Computed values

According to DFT (r2SCAN), Bi(SO$_{4}$)F (Pnma, no. 62) has an electron effective mass along the b axis of 0.91 m_0, an electron m* (∥ c) of 1.1 m_0 and an electron effective mass along [100] of 3.6 m_0.

At the r²SCAN+rVV10 level, CaHPO$_{3}$·H$_{2}$O (P2$_{1}$/c, no. 14) shows a m$_{e}$* (9° from [001]) of 1.1 m_0, an electron effective mass along the b axis of 2.4 m_0 and an electron mass in a direction 9° away from the perpendicular to the b–c plane of 3.3 m_0.

At the r²SCAN+rVV10 level, BaCeAgTe2Se (Cmcm) shows an electron effective mass along [100] of 0.63 m_0, an electron effective mass along the b axis of 0.76 m_0 and an electron m* (∥ c) of 1.3 m_0.

At the DFT (r2SCAN) level, Na$_{2}$BaMg(PO$_{4}$)$_{2}$ (P$\bar{3}$m1, no. 164) shows an electron eff. mass (ab plane) of 0.49 m_0 and an electron m* (∥ c) of 0.48 m_0.

According to r²SCAN+rVV10, SrPb$_{2}$S$_{3}$ (Immm, no. 71) has an electron effective mass along the b axis of 0.17 m_0, an electron effective mass along [100] of 0.61 m_0 and an electron m* (∥ c) of 0.73 m_0.

At the r²SCAN+U level, RaCoO3 (P63/mmc) shows an electron m* (∥ c) of 11 m_0.

According to r²SCAN+rVV10, SrAg2(CO3)2 (P-3) has an electron eff. mass (ab plane) of 0.57 m_0 and an electron m* (∥ c) of 0.94 m_0.

At the DFT (r2SCAN) level, TlZrS2F (P21/m) shows an electron effective mass along the b axis of 0.40 m_0, a m$_{e}$* (3° from [001]) of 1.7 m_0 and an electron mass in a direction 3° away from the perpendicular to the b–c plane of 23 m_0.